Simulation summary

compound; system; functional; remark; result
substrate-free HfO2 film 6 cation layers thick, cut parallel to the (100) plane of the antipolar Pbca crystal; indexed with a = 10.0 Å, b = 5.2 Å, c = 5.0 Å, 1 × (O → 2 F) per 26 Å² surface cell on each side; r²SCAN+rVV10; not checked against measurements; "mean bond length in cation layer 1 (counted from the surface, mean of both faces) 2.071 Å; mean bond length in cation layer 2 (counted from the surface, mean of both faces) 2.131 Å; mean bond length in cation layer 3 (counted from the surface, mean of both faces) 2.134 Å"
unsupported 4-cation-layer (011) slab cleaved from ferroelectric o-Hf0.5Zr0.5O2 (Pca21); polar direction c, Hf/Zr/Hf/Zr plane sequence, per 37 Å² cell the positive face gains 1 F⁻ and the negative face has as many O replaced with F; r²SCAN+rVV10; not checked against measurements; "mean bond length in cation layer 1 (counted from the polarization's positive face) 2.076 Å; mean bond length in cation layer 2 (counted from the polarization's positive face) 2.130 Å; mean bond length in cation layer 3 (counted from the polarization's positive face) 2.137 Å; mean bond length in cation layer 4 (counted from the polarization's positive face) 2.076 Å"